DFT results

Sr2Pt3Ga4Sn (No. 115), V_Ga⁰ (site 1 of 3), 30-site supercell by HSE06 hybrid DFT → density of states within about 0.4 eV of the Fermi level 0.364 states/eV per atom
Y4SiGeS2 (No. 119), (100)-oriented surface, 8.5 Å thick film by DFT (PBEsol) → density of states within about 0.2 eV of the Fermi level 0.293 states/eV per atom
anti-CdI2-type Ta2C, Cd_Ta, sublattice concentration 1/18 by DFT-LDA → density of states within about 0.4 eV of the Fermi level 0.330 states/eV per atom
MgZnS2 (Pnma), (010) surface, 5.5 Å film by r2SCAN+D3(BJ)-ATM → electron affinity 3.3 eV
Mn3Fe3Ni4 (No. 123) by PET-OMat-S (machine-learned potential) → bulk modulus 108 GPa
Zr2PdAu (No. 123), Cu_Au, sublattice concentration 1/8 by r2SCAN meta-GGA → lattice constant a 4.345 Å, lattice constant c 3.967 Å, mean distance from the doped site to its 12 nearest neighbours 2.949 Å, change in volume per atom -0.709 %
Mo2Al (No. 164) by PET-MAD-S 1.6 (machine-learned potential) → shear modulus (Hill average) 120.3 GPa, Young's modulus (Hill average) 304.6 GPa, elastic constant C11 371.9 GPa, elastic constant C12 145.1 GPa, elastic constant C13 125.9 GPa, elastic constant C33 417.4 GPa
TaTcIrAl (F-43m), (110) surface, 10.9 Å film by HSE06 hybrid DFT → work function 4.7 eV